crystal & system & method & remark & Si 2p3/2 XPS peak position on a binding-energy scale zeroed at the adsorbate-free surface's vacuum level and calibrated with one measured line [eV] & Si 2p3/2 core-level shift with respect to the substrate line [eV] & initial-state contribution to the Si 2p3/2 core-level shift relative to the substrate peak [eV] & final-state contribution to the Si 2p3/2 core-level shift relative to the substrate peak [eV] \\
\hline
Si(111), with one H on each top Si atom & surface Si atom (bonded to 2 Si, and to 2 Cl of the adsorbate; 0.7 Å above the adsorbate-free surface's top heavy atom) beside reacted Cl2 (split into 2 × Cl (on Si)), coverage 0.87 per nm² & r2SCAN ΔSCF on r2SCAN+rVV10 geometries & other products may be lower & 105.92 & 1.93 & 1.57 & 0.36 \\